Calculated properties

tetragonal Fe2 Pb3 Rh8 Sn1 Zn2 in I4/mmm; HSE06 (remark: doubtful: it includes the strain energy of another functional's geometry); FeRh4ZnPb2–FeRh4ZnSn2 mixing energy (P4/mmm endmembers as reference): 4.134 meV atom⁻¹